Computed values

r2SCAN+rVV10 run on clean m-HfO2(001), Cl atom (in ClF; bonded to F, and to O of the surface) of reacted ClF3 (split into ClF (on O) and 2 × F (on Hf)), areal coverage of 0.95 per square nanometer (remark: the surface is metastable, as it has a lower form; other products may be lower) finished: bond length Cl-F = 1.73 Å, bond length Cl-O (to the surface) = 1.55 Å, height above the adsorbate-free surface's top heavy atom = 1.5 Å